First-principles data

VPt2Se6 (C2/m) by PBE+D3(BJ) => unit cell dimension a 19.06 Å, lattice constant b 3.658 Å, unit-cell parameter c 5.173 Å, ρ 8.424 g/cm3, interaxial angle β in the conventional cell 90.29 degrees, mean spacing of neighbouring layers 5.173 Å
ThCr2Si2-type BaRh2As2, Pb dopant on an As site, 1 in 10 by r²SCAN => unit cell dimension a 4.084 Å, unit-cell parameter c 13.11 Å, average bond length at the dopant site (4 nearest neighbors) 2.697 Å, change in average atomic volume 2.176 %
Hf2Ti2CN3 (R3m) by PBEsol => unit cell dimension a 3.111 Å, unit-cell parameter c 30.24 Å
B4 zinc(II) oxide, Cl dopant on an O site, 1 in 18 by LDA => unit cell dimension a 3.220 Å, unit-cell parameter c 5.234 Å, average bond length at the dopant site (4 nearest neighbors) 2.354 Å, change in average atomic volume 3.729 %